Calculated properties

At the r2SCAN+U level, SnGeVO$_{6}$ (space group P4$_{2}$nm, no. 102) shows a field gradient Vzz (V) of 8.95 ×10²¹ V/m², a field gradient's asymmetry (V) of 0.21, a quadrupole coupling size (V) of 11.3 MHz and a highest NQR line (V) of 2.40 MHz.